Computed values

Within HSE, a Cs2SnCl2I2(100) slab (space group I4/mmm) (slab thickness = 8.3 Å) is found to have a conduction band minimum below the vacuum level of 2.5 eV.

Within DFT-LDA, Be_Cu in fcc Cu (doped with 6.25% beryllium) is found to have a near-Fermi-level density of states (DOS, window half-width ≈ 0.4 eV) of 0.291 states/eV per atom.

a SrReF6(110) slab (space group Fm-3m) (slab thickness = 9.2 Å) was studied in HSE, where its valence band maximum below the vacuum level equals 5.7 eV.

A freestanding sheet of Ge4SSe3 (space group P21/m) (3L) was studied in r2SCAN+rVV10, where its conduction band minimum below the vacuum level equals 3.6 eV.

a SrCaGe(100) slab (space group P4/nmm) (slab thickness = 12.2 Å) was studied in LAK, where its valence band maximum below the vacuum level equals 3.0 eV.

a Pb3SSe2(010) slab (space group P21/m) (slab thickness = 8.5 Å) was studied in HSE, where its conduction band minimum below the vacuum level equals 3.2 eV.

NaTi7Al4N4 (space group Aem2) (far pair) was studied in DFT-LDA, where its near-Fermi-level density of states (DOS, window half-width ≈ 0.4 eV) equals 0.431 states/eV per atom.

an In2Al(010) slab (space group Fddd) (slab thickness = 9.7 Å) was studied in vdW-DF (remark: doubtful), where its near-Fermi-level density of states (DOS, window half-width ≈ 0.2 eV) equals 0.410 states/eV per atom.